Computed values

formula  system  method  remark  result
bare Ru(0001)  tetrakis(tert-butoxo)hafnium adsorbed, 1.57 nm² cell  rev-vdW-DF2//r²SCAN+rVV10  this method missed its lab check on desorption  energy of molecular adsorption, with negative values meaning bound -2.10 eV
the reaction AlCpI* → Al(Cp)* + I* on Al-terminated Al3Ta(110)  -  r²SCAN+rVV10//rev-vdW-DF2  this method puts whole depositions too far uphill  reaction energy relative to isolated adsorbed species, without coadsorbate interactions 0.28 eV
hydrogen transfer from adsorbed CH2NH2 to the Si-terminated TiSi(210) surface (b < c < a setting) to form adsorbed CH2NH  -  rev-vdW-DF2  this method missed its lab check  activation energy from the adsorbed reactant 1.10 eV
amorphous Ga-Zn oxide (Ga:Zn = 5:1)  Zn atom (bonded to 5 O; 3.70 Å from the defect) at an O vacancy (charge 0; the missing O was bonded to 3 Ga; nearest metals Ga at 1.5 Å, Ga at 1.9 Å, Ga at 2.5 Å, Ga at 3.1 Å and Ga at 3.5 Å)  LAK on r²SCAN geometries  such values missed their lab check; a learned potential made the glass  ⁶⁷Zn C_Q -22.3 MHz
clean Si(001)-(2×1) modelled with a four-dimer supercell  reaction SiH4(g) → SiH3* + H* (dissociative adsorption) at the two atoms of one dimer (bare Si and bare Si), 1.18 nm² cell  rev-vdW-DF2//r²SCAN+rVV10  r2SCAN+rVV10 missed its lab check on barriers  transition-state energy relative to the adsorbed state 0.29 eV; TS energy vs. separated reactants -0.07 eV; backward reaction barrier 1.93 eV
Si4O5N2 layer on the (001) surface of silicon  Si atom (bonded to 1 F at 1.64 Å and 3 Si at 2.32 to 2.37 Å; bonded to the added F; 1.0 Å into the Si from the interface) at a Si dangling bond (backed by three Si, a centre of the Pb family) with added F (charge 0; 0.9 Å into the Si from the interface) in a stack  DFT-HSE06  one small model of the interface  IAO atomic charge of silicon in the electronic ground state 0.49 e
one Hf atom on free-standing graphene with a six-atom hole (one ring) whose 6 rim atoms are replaced by N  -  r²SCAN+rVV10  this method missed its lab check  binding energy at the global-minimum site with respect to the free atom, positive if bound 8.29 eV; formation energy at the most stable site, referenced to bulk Hf -1.60 eV; energy change from an adatom on the pristine sheet to the most stable site -6.65 eV
one Ta atom on free-standing monolayer h-BN with a 21.8° tilt boundary of pentagons and heptagons, with N-N bonds  at the transition state for passing through  r²SCAN+rVV10  -  deformation energy of the sheet 1.82 eV